Task: estimate the GFN1-xTB (tight binding) result for 14H-SiC (-1.5% (10-10) biaxial strain).
Answer: electron effective mass m* 0.64 mₑ
Experiment gives unstrained SiC (α, wurtzite, P63mc) an electron mass of 0.6 m_e.